First-principles data

compound & case & method & remark & ionization potential [eV] \\
\hline
Al2Ga2TeSeS2 & sheet & BLYP+D3(BJ) & doubtful & 5.21 \\